Computed values

[r²SCAN+SOC] Al8NiY2 in #123, neutral aluminum vacancy (VAl) (site 3 of 3), 33-atom simulation cell: near-Fermi-level density of states (DOS, window half-width ≈ 0.4 eV) = 0.296 states/eV per atom
[r²SCAN+rVV10] Fe2GeO5 (010) surface in #63, film thickness 9.8 Å (remark: doubtful: it includes the strain energy of another functional's geometry): specific surface energy = 1.26 J m⁻²
[DFT (LDA)] BiAsSe3 in R3m, Si substituting for As, 1 in 7: net magnetic moment of the simulation cell (spin only) = 0.980 Bohr magnetons, largest local spin magnetic moment μ_spin = 0.160 Bohr magnetons
[DFT-PBEsol] MoCs2F5 in #123, neutral fluorine vacancy (VF) (6-fold site), 32-site supercell, all Δμ = 0 relative to the elemental phases: E_f = 3.04 eV